DFT results

tetragonal BaSr<sub>4</sub>La<sub>4</sub> (space group I4/mmm, no. 139) | SevenNet-l3i5 (machine-learned potential) | formation energy from the elements 0.15 eV per atom
tetragonal V<sub>2</sub>RuPt<sub>3</sub>Si<sub>4</sub> (space group P-4m2, no. 115), at 15 gigapascals | PET-OMat-S (machine-learned potential) | average volume per atom 14.3 Å^3/atom
monoclinic zinc antimonate (space group C2/m, no. 12) | DFT (LDA) | formation energy from the elements -1.41 eV per atom
rhombohedral Mn<sub>3</sub>Ru<sub>4</sub>Zn (space group R-3m, no. 166) | DFT-r2SCAN (remark: doubtful; without LO-TO splitting) | highest Γ-point phonon frequency 250 cm-1
monoclinic scandium pyrogermanate (space group C2/m, no. 12), at 9 gigapascals | MACE-MPA-0+D3(BJ) (machine-learned potential) | bulk elastic modulus 176 GPa
monoclinic Cu<sub>2</sub>HgHfS<sub>3</sub>Se (space group Cm, no. 8) | PET-OMAD-S (machine-learned potential) | G<sub>H</sub> 13.43 GPa | VRH Young's modulus 37.96 GPa | ν<sub>VRH</sub> 0.414 | aggregate compressional wave velocity V<sub>P</sub> 3.701 km s⁻¹ | shear sound speed (polycrystalline) 1.420 km s⁻¹ | θ<sub>D</sub> from the mean sound velocity 173.1 K
orthorhombic CdSiSbAs (space group I2<sub>1</sub>2<sub>1</sub>2<sub>1</sub>, no. 24) | MACE-MPA-0 (machine-learned potential) | formation energy from the elements -0.02 eV per atom
rhombohedral NbSeSH (space group R3m, no. 160), uniaxial strain ε = -3% along [11-20] | AM05 | harmonic mean of the directional hole effective masses 0.768 m0